First-principles data

1. alpha-quartz SiO2, nearest-neighbor H_i–Zr_Si pair, charge -1, C1 symmetry, local vibrational mode: the 3rd highest of 4, in a phonon gap: RPBE at r2SCAN's lattice (remark: its lab check passed, but had no case like this) harmonic frequency calculated in the 72-atom host supercell with one k-point 972 cm-1
2. Si(001)-2×1 with adsorbed H on all spectator sites, band of the bend of SiH bonded to B and two Si (mixed with the rock of BH2 bonded to Ge and Si; one mode per cell) at the reacting site after the step BH3(g) → BH2* + H* (at the two atoms of one dimer (bare Si and bare Ge)), supercell cross-section 2.4 nm²: rev-vdW-DF2 (remark: the product may have lower forms) harmonic frequency 606 cm-1
3. gaseous HfH3⁻, singlet, anion of: hafnium trihydride: ωB97X-D3(BJ) (remark: a ground state's spin is unsure) harmonic vibrational frequency of mode 1 of 6 (ascending order) 149 cm-1, harmonic vibrational frequency of mode 2 of 6 (ascending order) 182 cm-1, harmonic vibrational frequency of mode 3 of 6 (ascending order) 238 cm-1, harmonic vibrational frequency of mode 4 of 6 (ascending order) 1352 cm-1, harmonic vibrational frequency of mode 5 of 6 (ascending order) 1355 cm-1, harmonic vibrational frequency of mode 6 of 6 (ascending order) 1546 cm-1
4. (0001) surface of β-Si3N4 bearing 6.0 NH2 and 6.0 NH per square nanometer, band of the rock of NH2 bonded to Si (the 2nd highest in wavenumber of 3 such; one mode per cell) at the reacting site after the step N-H* + Hf(NEtMe)4 → N-Hf(NEtMe)3* + HNEtMe, supercell cross-section 1.5 nm²: r2SCAN+rVV10 (remark: such values missed their lab check in r2SCAN+rVV10; the product may have lower forms; less sure, as it couples to atoms that were held) harmonic frequency 854 cm-1, ω_harm (D in place of H) 637 cm-1
5. monoclinic HfO2 in No. 14, nearest-neighbor H_i–S_O pair, charge -1, at a 3-fold site of O, C1 symmetry, local vibrational mode: the 3rd highest of 3: r2SCAN meta-GGA harmonic vibrational frequency 944 cm-1, harmonic vibrational frequency with ¹⁸O substituted for ¹⁶O at an O site 2.28 Å from the defect H atom 941 cm-1
6. hafnon (HfSiO4), N_O defect, charge -1, Cs symmetry, local vibrational mode: the 2nd highest of 2, in a phonon gap: HSE06 at r2SCAN's lattice (remark: its lab check passed, but had no case like this; may lie within the host's longitudinal optical band) harmonic vibrational frequency 707 cm-1
7. beta-Ga2O3 in No. 12, Si_Ga defect, charge +1, at a 4-fold site of Ga, Cs symmetry, local vibrational mode: the 4th highest of 4, mostly of atoms other than the defect's Si: r2SCAN meta-GGA (remark: its lab check passed, but had no case like this; may lie within the host's longitudinal optical band) harmonic vibrational frequency 824 cm-1, harmonic vibrational frequency with silicon-30 substituted for the defect's silicon-28 atom 823 cm-1
8. wurtzite GaN, nearest-neighbor H_i–B_Ga pair, charge +1, Cs symmetry, local vibrational mode: the 6th highest of 13, a bend or wag of H across its bond to N: r2SCAN meta-GGA (remark: may lie within the host's longitudinal optical band) harmonic vibrational frequency 780 cm-1, ω_harm (defect B: ¹¹B → ¹⁰B) 782 cm-1, harmonic frequency ω with nitrogen-15 substituted for one nitrogen-14 atom at a distance of 1.01 Å from the defect's hydrogen 774 cm-1
9. hydroxyl-covered (0001) face of alpha-Al2O3 with 15.3 bridged OH groups/nm², band of the bend of OH bonded to two Al (the highest in wavenumber of 3 such; 5 modes per cell) at the reacting site before the step O-H* + MoCl5 → O-MoCl4* + HCl, supercell cross-section 1.4 nm²: DFT (PBEsol) (remark: such values missed their lab check in r2SCAN+rVV10) intensity-weighted band center in the harmonic approximation 905 cm-1
10. diamond-cubic Ge in No. 227, C_Ge defect, at the measured lattice, charge 0, Td symmetry, local vibrational mode: the only one, 3-fold degenerate: RPBE harmonic frequency calculated in the 64-atom host supercell with one k-point 522 cm-1
11. hydroxylated (-111)-oriented monoclinic ZrO2 surface with 4.5 × 10¹⁴ bridging OH/cm², band of the O-H stretch of OH bonded to two Zr (4 modes per cell) at the reacting site before the step O-H* + MoO2Cl2 → O-MoO2Cl* + HCl, supercell cross-section 1.3 nm²: DFT (PBEsol) (remark: such values missed their lab check in r2SCAN+rVV10) intensity-weighted band center in the harmonic approximation 3661 cm-1
12. ZnGaInO4 in No. 10, nearest-neighbor Si_Ga–Mg_Zn pair, Ga and Zn ordered in rows, charge +1, C1 symmetry, local vibrational mode: the 4th highest of 4: r2SCAN meta-GGA (remark: its lab check passed, but had no case like this) harmonic vibrational frequency 782 cm-1, harmonic vibrational frequency with silicon-30 substituted for the defect's silicon-28 atom 775 cm-1